hexagonal LuIr [P6₃/mmc], +2.4% strain along the [0001] axis, no transverse cell relaxation; r²SCAN; mean nearest-neighbour (NN) spacing 2.781 Å; shortest Ir–neighbor distance in the first coordination shell 2.719 Å; maximum first-shell Ir–neighbour separation r_max 2.843 Å
tetragonal Ti₃Nb₂Pd [P4/mmm]; GGA-PBEsol (remark: doubtful); electrical resistivity at 300 K 75.7 μΩ-cm
monoclinic yttrium(III) selenide [C2/m], ε_biax = +3% in the (001) plane; PET-OMat-S (machine-learned potential); E_strain 12.86 meV per atom; average in-plane stress (tensile positive) 2.259 GPa
monoclinic MnCo₄Pd [P2/m]; optB88-vdW; magnetic moment per atom 1.74 Bohr magnetons per atom